Computed values

r2SCAN+D3(BJ) gives CaY2O2 [I4/mmm] an E_form of -2.5 eV per atom.

GGA-PBEsol predicts that a neutral Os vacancy in Cs2OsCl4Br2 [I4/mmm] (36-atom cell) has a density of states within about 0.4 eV of the Fermi energy of 0.772 states/eV per atom, a spin polarisation near the Fermi level of -5.04 %, a total spin moment m_s of the cell of 8.035 μB and a largest local magnetic moment (spin contribution) of 1.740 μB.

r²SCAN gives an Ag-for-Pt substitution (Ag(Pt)) (next to 5 Al and 7 Pt) in Pt5Al3 [Pbam] (site fraction 1/20) a lattice constant a of 5.432 angstrom, a unit cell dimension b of 10.80 angstrom, a c of 3.984 angstrom, a mean distance between the dopant and its 12 nearest neighbours of 2.791 angstrom and a relative variation of the volume per atom of 0.507 %.

HSE predicts that Fe5Pt2PdNi2 [P4/mmm] has a calculated band gap of 0.0 eV.

GGA-PBEsol predicts that a (100)-oriented surface of Eu2CN2Cl2 [C2/m] (t_film = 9.4 Å) has a mean NN distance of 2.005 angstrom, a height difference between the highest and lowest nuclei in the film of 7.389 angstrom and a minimum interatomic distance of 1.235 angstrom.

HSE predicts that the neutral Au vacancy (V(Au)) in PtAu [P4/nmm] (36-atom host supercell) has a density of states within about 0.4 eV of the Fermi energy of 0.586 states/eV per atom.

r²SCAN gives a Zr-for-Hf substitution (Zr(Hf)) in Hf2Ti3Si4 [P2_1/c] (site fraction 1/8) a lattice constant a of 6.787 angstrom, a unit cell dimension b of 6.779 angstrom, a c of 6.599 angstrom, a mean distance between the dopant and its 7 nearest neighbours of 2.816 angstrom and a relative variation of the volume per atom of 0.251 %.

GGA-PBEsol gives In substituting for Ge (next to 1 Al and 3 Ge) in AlGeP [P3m1] (1 in 8) an energy of substitution of 1.1 eV.

LDA gives a (010)-oriented surface of Cs4RuO4 [C2/m] (t_film = 13.2 Å) (remark: doubtful: the gap is so narrow that the bands may be crossed or inverted) a calculated band gap of 0.0 eV.

GGA-PBEsol gives ZrNbGa [P4/nmm] a density of states within about 0.2 eV of the Fermi energy of 0.803 states/eV per atom, an elastic stiffness coefficient c11 of 165.0 GPa, an elastic stiffness coefficient c12 of 168.7 GPa, an elastic stiffness coefficient c13 of 81.59 GPa, an elastic stiffness coefficient c33 of 286.4 GPa and an elastic stiffness coefficient c44 of 73.29 GPa.

PET-OMat-S (machine-learned potential) predicts that AlIn4P2Sb3 [Cm] has an E_form of -0.2 eV per atom.

optB88-vdW gives BaPd2Au [R-3m] a density of states within about 0.2 eV of the Fermi energy of 0.389 states/eV per atom and a Fermi-surface average of v_F of 7.434 10⁵ m/s.

r²SCAN gives the neutral Te vacancy (V(Te)) in Zr7Te [Fm-3m] (in the zirconium-rich limit, using a cell of 32 atoms) an E_f of 3.3 eV.

r²SCAN predicts that a (110) thin film of Y3Zn2Ga (ca. 8 Å thick, outermost gallium exchanged for tin) has a density of states within about 0.2 eV of the Fermi energy of 0.724 states/eV per atom.

HISS gives a (10-10) thin film of Y3PdAl3Si2 (thickness: approx. 12 Å, indexing: ordered cell) a density of states within about 0.2 eV of the Fermi energy of 0.182 states/eV per atom.

r²SCAN gives the (010) surface of CoGa2 [Fddd] (6.5 Å film) a mean NN distance of 2.366 angstrom, a height difference between the highest and lowest nuclei in the film of 5.838 angstrom and a minimum interatomic distance of 2.307 angstrom.

optB88-vdW gives a Sn-for-Si substitution (Sn(Si)) in zinc metasilicate (ZnSiO3) [Ibam] (12.5% Sn doping) a calculated max. energy gap near E_F of 2.957 eV and a calculated E_LUMO − E_HOMO of 2.957 eV.

r²SCAN gives Ca8As5P [I-4] a density of states within about 0.4 eV of the Fermi energy of 0.643 states/eV per atom.

GGA-PBEsol gives a (11-20)-oriented surface of La2PdCuGe2 [P-6m2] (t_film = 6.4 Å) a density of states within about 0.2 eV of the Fermi energy of 0.842 states/eV per atom.

HSE12s gives a (100) thin film of TiWCu (thickness ≈ 8 Å, indices referred to the ordered cell, Pt substituted for the outermost Cu) a calculated band gap of 0.0 eV.

GGA-PBEsol gives a neutral Zr vacancy in LiZrPtGa [F-43m] (32-atom cell, from the pure elements) an E_f of 2.2 eV.

r²SCAN predicts that a (100)-oriented surface of FePt2Ni [I-4m2] (t_film = 5.6 Å) has a work function φ of 4.9 eV.

r²SCAN gives a (001)-oriented surface of yttrium(III) telluride (Y2Te3) [Fddd] (t_film = 12.9 Å) an ionization energy of 5.2 eV.

GGA-PBEsol gives the neutral Ce vacancy (V(Ce)) in MgCe2Si2 [P4/mbm] (30-atom simulation cell, with respect to the elemental phases) an E_f of 3.2 eV.